{"compound": "C10H10Cl6N2O2U", "space_group": "P-1, #2", "method": "r2SCAN+rVV10", "hole mass (at 5° from a) [m_e]": 4.1, "hole mass (at 18° from [01−1]) [m_e]": 19, "hole mass (at 22° from the normal to the ac plane) [m_e]": 24}
{"compound": "steedeite (NaMn2H2Si3BO11)", "method": "r2SCAN+U", "hole mass (along a) [m_e]": 1.4, "hole mass (at 14° from the normal to the ac plane) [m_e]": 18}
{"compound": "silver chromium fluoride AgCrF6", "space_group": "P-1, #2", "method": "r2SCAN+U", "hole mass (at 5° from the normal to the ac plane) [m_e]": 4.3, "hole mass (at 7° from a) [m_e]": 6.4, "hole mass (at 6° from c) [m_e]": 8.6}
{"compound": "RaYF5", "space_group": "C2/c", "method": "DFT (r2SCAN)", "hole mass (at 23° from the normal to the bc plane) [m_e]": 4.8, "hole mass (at 14° from [10−1]) [m_e]": 17, "hole mass (along b) [m_e]": 23}
{"compound": "lanthanum magnesium titanium oxide La2MgTiO6", "space_group": "R-3, #148", "method": "DFT (r2SCAN)", "hole mass (in the ab plane) [m_e]": 3.1, "hole mass (along c) [m_e]": 0.79}
{"compound": "Cs6H2Br3F", "space_group": "C2/m, #12", "method": "r2SCAN+rVV10", "hole mass (along b) [m_e]": 6.5, "hole mass (at 3° from c) [m_e]": 10}
{"compound": "Cs2MnI2Cl2", "space_group": "C2/m, #12", "method": "r2SCAN+U+rVV10", "hole mass (along b) [m_e]": 1.4, "hole mass (at 4° from the normal to the bc plane) [m_e]": 4.7, "hole mass (at 4° from c) [m_e]": 9.8}
{"compound": "ordered Ta0.25Nb0.75Se2", "space_group": "Pm, #6", "method": "r2SCAN+rVV10", "hole mass (along b) [m_e]": 1.2, "hole mass (at 3° from a) [m_e]": 4.4, "hole mass (at 3° from the normal to the ab plane) [m_e]": 18}